Simulation summary

magnesium-doped CuScO2 with a dopant concentration of 10^17.8 cm⁻³, annealed at 450 °C after growth at 450 °C, an anion share of 0.3, a copper share of 1 and a hydrogen partial pressure of 10^0 bar by VASP (PBEsol with hybrid band edges) (remark: hydrogen from H2 or its compound with the anion, whichever gives it the lower chemical potential) → decimal logarithm of the hole number density per cubic centimetre 17.16, log₁₀ of the concentration of compensating charges in cm⁻³ 16.28, μ − μ_sat -0.224 eV
Ge, doped with 10^20 cm⁻³ Ga, grown at 850 °C by HSE (25% exact exchange in Si, 33% in Ge) defect energies with mass action → decimal logarithm of the hole number density per cubic centimetre 20.00, μ − μ_sat -0.469 eV